Cu4Ni2Y, (101)-oriented film, slab thickness of about 8 Å, indexed in the ordered cell, Cu atoms nearest the surface replaced with Pd / PBEsol (remark: doubtful) / N(E) within ~0.2 eV of EF: 0.874 states/eV per atom
Ag2BeS4Sn in I-42m, #121, (100) surface, slab thickness = 10.5 Å / mBEEF (remark: doubtful: it includes the strain energy of another functional's geometry) / surface formation energy: 0.67 J m-2
AlCu5Ni2 in Pbam, #55, neutral missing Ni atom (V_Ni), supercell size: 32 atoms, reference: pure elements / HSE06 (remark: doubtful: it includes the strain energy of another functional's geometry) / formation energy: 1.26 eV
Chevrel-phase Mo6Se8Y, neutral missing Mo atom (V_Mo), supercell size: 30 atoms, reference: pure elements / PBEsol / formation energy: 2.38 eV
HNSr in I4mm, #107 / PET-MAD-S 1.6+D3(BJ) (machine-learned potential) / C44: 17.26 GPa / ν_VRH: 0.259
HgS in P42/mnm / HSE06 / theoretical minimum direct energy gap: 0.515 eV [observed: HgS (P3121): band gap 2.1 eV (red form)]
GaMnNiPd in I-4m2, #119 / r²SCAN+rVV10 / magnetic moment per atom: 1.12 μB per atom
PdTi2Zn in F-43m, #216, substitutional Mn impurity at the Ti site (Mn_Ti) (next to 4 Pd and 4 Ti), on 1 of 16 sublattice sites / r2SCAN / N(E) within ~0.4 eV of EF: 0.704 states/eV per atom / electron spin polarization in an energy window around EF: 52.92 % / cell spin magnetic moment: 21.84 μB / largest local magnetic moment (spin contribution): 4.006 μB
In5Sn3 in P4/mmm, #123, neutral missing In atom (V_In) (site 1 of 3), Sn-rich environment, 32 atoms per supercell / PBEsol / formation energy: 0.43 eV
CoFeSb4 in P2/m, #10 / HSEsol / theoretical Eg: 0.00 eV
CuAuSn in F-43m / r2SCAN / unit-cell edge length a: 6.103 Å / density ρ: 11.08 g/cm3 / mean distance to the closest neighbouring atom: 2.643 Å / smallest interatomic separation: 2.643 Å
L10 FeNi in P4/mmm, #123, substitutional Cd impurity at the Fe site (Cd_Fe), on 1 of 16 sublattice sites / PBEsol+DMFT / maximum dynamically screened moment of a d shell in the paramagnetic state: 2.181 μB / largest instantaneous d-electron local moment: 2.553 μB